Relaxed structures from a DFT study of a vacancy of N next to interstitial H in AlN (P63mc)

They can include metastable forms, forms that only their symmetry keeps from distorting, and reference structures, such as a clean host or a free molecule. Many lattices were held, and may come from another functional. Learned potentials proposed many of the starting structures, and made any amorphous part.

A supercell with the defect (36 Al, 1 H and 35 N atoms, charge -1, net moment 1 μB), relaxed in r2SCAN:
72
Lattice="-7.7678 -2.6908 -4.9789 7.7678 2.6908 -4.9789 4.6607 -8.0725 4.9789" pbc="T T T"
N 1.567 -0.89 -8.05
N -1.516 -0.915 -8.032
Al 0.02 -1.799 -7.465
N -1.563 -4.47 -5.567
N 1.558 -4.536 -5.563
N 4.669 -4.476 -5.569
N -3.125 -1.796 -5.583
N 0.027 -1.81 -5.571
N 3.099 -1.827 -5.558
N 4.646 0.803 -5.618
Al -3.119 -3.583 -4.984
Al 0.012 -3.607 -4.976
Al 3.099 -3.626 -4.969
Al -1.547 -0.908 -5.031
Al 1.567 -0.891 -4.97
Al 4.655 -0.929 -4.983
Al 6.116 1.879 -5.011
Al 1.622 -6.374 -4.927
Al 4.587 -6.266 -4.925
N -1.552 -0.947 -3.157
N -4.668 -6.283 -3.067
N -1.564 -6.283 -3.075
N 7.78 -6.278 -3.086
N -3.111 -3.61 -3.094
N -0.002 -3.583 -3.074
N 3.108 -3.584 -3.066
N 6.209 -3.574 -3.084
N 1.549 -0.895 -3.069
N 4.658 -0.899 -3.079
N 7.774 -0.902 -3.072
N 4.71 -6.255 -3.009
N 1.528 -6.233 -2.996
Al -3.116 -7.189 -2.485
Al -0.005 -7.169 -2.474
Al 3.114 -7.161 -2.526
Al 6.243 -7.168 -2.455
Al -4.66 -4.493 -2.479
Al -1.555 -4.489 -2.49
Al 1.547 -4.462 -2.463
Al 4.668 -4.469 -2.463
Al 7.769 -4.478 -2.494
Al -3.101 -1.811 -2.508
Al -0.015 -1.787 -2.491
Al 3.101 -1.788 -2.485
Al 6.215 -1.788 -2.486
Al 9.322 -1.819 -2.482
Al 4.667 0.905 -2.501
N -1.593 -9.849 -0.579
N -0.006 -7.177 -0.578
N 3.116 -7.175 -0.606
N 6.25 -7.165 -0.559
N -1.547 -4.493 -0.591
N 1.541 -4.456 -0.569
N 4.644 -4.467 -0.568
N 7.721 -4.436 -0.626
N -0.042 -1.757 -0.586
N 3.086 -1.782 -0.585
Al -0.017 -8.968 -0.001
Al -1.552 -6.28 0.004
Al 1.56 -6.274 -0.025
Al 4.67 -6.28 -0.008
Al 7.852 -6.227 0.005
Al -0.02 -3.562 0.009
Al 3.094 -3.574 0.017
Al 6.206 -3.574 0.002
Al 1.523 -0.877 0.006
H 9.528 -5.263 0.449
N 1.554 -6.282 1.872
N 4.64 -6.29 1.901
N 7.761 -6.275 1.917
Al 3.084 -7.242 2.482
Al 6.199 -7.169 2.496

A supercell with the defect (36 Al, 1 H and 35 N atoms, charge -1, net moment 1 μB), relaxed in HSE06:
72
Lattice="-7.7678 -2.6908 -4.9789 7.7678 2.6908 -4.9789 4.6607 -8.0725 4.9789" pbc="T T T"
N 1.567 -0.89 -8.051
N -1.515 -0.914 -8.033
Al 0.021 -1.799 -7.466
N -1.564 -4.47 -5.567
N 1.558 -4.536 -5.563
N 4.67 -4.473 -5.57
N -3.125 -1.796 -5.585
N 0.027 -1.81 -5.572
N 3.099 -1.828 -5.558
N 4.644 0.803 -5.617
Al -3.119 -3.583 -4.985
Al 0.012 -3.607 -4.977
Al 3.099 -3.626 -4.969
Al -1.547 -0.909 -5.032
Al 1.567 -0.891 -4.97
Al 4.654 -0.93 -4.984
Al 6.115 1.874 -5.011
Al 1.62 -6.371 -4.925
Al 4.586 -6.263 -4.927
N -1.553 -0.949 -3.158
N -4.668 -6.283 -3.067
N -1.563 -6.283 -3.076
N 7.779 -6.278 -3.087
N -3.111 -3.61 -3.094
N -0.002 -3.583 -3.074
N 3.108 -3.583 -3.066
N 6.21 -3.575 -3.084
N 1.549 -0.895 -3.069
N 4.658 -0.899 -3.079
N 7.774 -0.903 -3.072
N 4.707 -6.256 -3.01
N 1.531 -6.232 -2.995
Al -3.116 -7.188 -2.485
Al -0.004 -7.169 -2.476
Al 3.113 -7.162 -2.521
Al 6.242 -7.168 -2.456
Al -4.66 -4.493 -2.48
Al -1.555 -4.489 -2.491
Al 1.548 -4.461 -2.463
Al 4.668 -4.469 -2.464
Al 7.771 -4.478 -2.494
Al -3.101 -1.81 -2.509
Al -0.016 -1.787 -2.491
Al 3.102 -1.788 -2.485
Al 6.215 -1.788 -2.487
Al 9.323 -1.819 -2.482
Al 4.667 0.906 -2.503
N -1.594 -9.848 -0.579
N -0.006 -7.178 -0.578
N 3.116 -7.176 -0.603
N 6.248 -7.166 -0.56
N -1.547 -4.493 -0.591
N 1.542 -4.456 -0.568
N 4.644 -4.467 -0.568
N 7.723 -4.436 -0.625
N -0.043 -1.757 -0.586
N 3.085 -1.781 -0.585
Al -0.018 -8.968 -0.002
Al -1.551 -6.28 0.004
Al 1.56 -6.273 -0.024
Al 4.67 -6.28 -0.008
Al 7.849 -6.229 0.004
Al -0.019 -3.562 0.009
Al 3.095 -3.574 0.017
Al 6.207 -3.574 0.001
Al 1.521 -0.876 0.005
H 9.529 -5.262 0.465
N 1.556 -6.283 1.872
N 4.639 -6.29 1.901
N 7.76 -6.275 1.917
Al 3.084 -7.245 2.481
Al 6.198 -7.169 2.496

A supercell with the defect (36 Al, 1 H and 35 N atoms, charge -1, net moment 1 μB), relaxed in PBEsol:
72
Lattice="-7.7678 -2.6908 -4.9789 7.7678 2.6908 -4.9789 4.6607 -8.0725 4.9789" pbc="T T T"
N -1.515 -0.919 -8.024
N 1.568 -0.888 -8.049
Al 0.024 -1.8 -7.462
N -1.562 -4.47 -5.567
N 1.564 -4.547 -5.565
N 4.665 -4.489 -5.567
N -3.124 -1.795 -5.582
N 0.031 -1.813 -5.567
N 3.101 -1.829 -5.557
N 4.654 0.808 -5.615
Al -3.118 -3.581 -4.984
Al 0.016 -3.611 -4.977
Al 3.101 -3.627 -4.97
Al -1.545 -0.907 -5.033
Al 1.57 -0.892 -4.968
Al 4.657 -0.929 -4.982
Al 6.122 1.891 -5
Al 1.618 -6.387 -4.946
Al 4.593 -6.284 -4.921
N -1.552 -0.939 -3.153
N -4.667 -6.282 -3.065
N -1.565 -6.283 -3.074
N 7.78 -6.278 -3.088
N -3.11 -3.606 -3.093
N -0.002 -3.582 -3.075
N 3.11 -3.582 -3.067
N 6.209 -3.574 -3.086
N 1.55 -0.896 -3.068
N 4.658 -0.9 -3.078
N 7.775 -0.9 -3.073
N 4.711 -6.254 -3.006
N 1.536 -6.231 -3.009
Al -3.117 -7.191 -2.484
Al -0.002 -7.169 -2.482
Al 3.116 -7.164 -2.527
Al 6.245 -7.167 -2.452
Al -4.658 -4.491 -2.479
Al -1.554 -4.488 -2.491
Al 1.55 -4.459 -2.468
Al 4.669 -4.467 -2.463
Al 7.769 -4.478 -2.498
Al -3.099 -1.806 -2.506
Al -0.016 -1.784 -2.492
Al 3.103 -1.788 -2.484
Al 6.216 -1.788 -2.488
Al 9.322 -1.818 -2.486
Al 4.666 0.904 -2.501
N -1.589 -9.85 -0.582
N -0.006 -7.178 -0.584
N 3.116 -7.174 -0.608
N 6.252 -7.165 -0.555
N -1.547 -4.495 -0.591
N 1.54 -4.451 -0.573
N 4.642 -4.467 -0.566
N 7.716 -4.436 -0.628
N 3.085 -1.78 -0.584
N -0.047 -1.748 -0.586
Al -0.016 -8.968 -0.004
Al -1.554 -6.285 0.001
Al 1.558 -6.27 -0.034
Al 4.669 -6.281 -0.009
Al 7.853 -6.228 0.003
Al -0.022 -3.558 0.007
Al 3.094 -3.572 0.017
Al 6.202 -3.573 0.003
Al 1.523 -0.875 0.006
H 9.505 -5.277 0.496
N 1.547 -6.276 1.86
N 4.633 -6.293 1.903
N 7.759 -6.276 1.917
Al 3.068 -7.233 2.485
Al 6.197 -7.17 2.494

A supercell with the defect (36 Al, 1 H and 35 N atoms, charge -1, net moment 1 μB), relaxed in RPBE:
72
Lattice="-7.7678 -2.6908 -4.9789 7.7678 2.6908 -4.9789 4.6607 -8.0725 4.9789" pbc="T T T"
N -1.512 -0.915 -8.034
N 1.568 -0.89 -8.049
Al 0.023 -1.8 -7.465
N -1.563 -4.47 -5.566
N 1.56 -4.541 -5.564
N 4.666 -4.482 -5.57
N -3.127 -1.794 -5.585
N 0.028 -1.811 -5.569
N 3.1 -1.829 -5.557
N 4.649 0.805 -5.616
Al -3.119 -3.581 -4.986
Al 0.014 -3.609 -4.977
Al 3.099 -3.628 -4.969
Al -1.548 -0.907 -5.032
Al 1.568 -0.891 -4.971
Al 4.656 -0.931 -4.983
Al 6.121 1.891 -5.016
Al 1.634 -6.377 -4.937
Al 4.568 -6.278 -4.936
N -1.553 -0.943 -3.153
N -4.667 -6.282 -3.066
N -1.564 -6.284 -3.075
N 7.778 -6.279 -3.088
N -3.11 -3.608 -3.094
N -0.002 -3.582 -3.073
N 3.109 -3.582 -3.065
N 6.21 -3.576 -3.084
N 1.55 -0.895 -3.069
N 4.659 -0.899 -3.078
N 7.775 -0.903 -3.072
N 4.704 -6.258 -3.016
N 1.532 -6.23 -3
Al -3.117 -7.189 -2.486
Al -0.003 -7.168 -2.479
Al 3.112 -7.163 -2.526
Al 6.241 -7.168 -2.456
Al -4.658 -4.492 -2.479
Al -1.554 -4.489 -2.492
Al 1.549 -4.459 -2.463
Al 4.668 -4.471 -2.466
Al 7.771 -4.479 -2.495
Al -3.101 -1.808 -2.508
Al -0.015 -1.785 -2.491
Al 3.103 -1.787 -2.486
Al 6.216 -1.789 -2.487
Al 9.324 -1.819 -2.483
Al 4.668 0.907 -2.506
N -1.601 -9.849 -0.58
N -0.004 -7.178 -0.579
N 3.116 -7.175 -0.607
N 6.25 -7.163 -0.557
N -1.547 -4.495 -0.591
N 1.541 -4.454 -0.567
N 4.644 -4.469 -0.567
N 7.726 -4.433 -0.626
N -0.045 -1.753 -0.585
N 3.085 -1.78 -0.585
Al -0.022 -8.969 -0.004
Al -1.553 -6.284 0.002
Al 1.562 -6.274 -0.025
Al 4.668 -6.282 -0.006
Al 7.852 -6.226 0.002
Al -0.021 -3.56 0.008
Al 3.095 -3.573 0.017
Al 6.207 -3.574 0.001
Al 1.522 -0.876 0.005
H 9.523 -5.266 0.476
N 1.558 -6.283 1.875
N 4.634 -6.293 1.906
N 7.758 -6.275 1.917
Al 3.081 -7.243 2.506
Al 6.196 -7.17 2.496
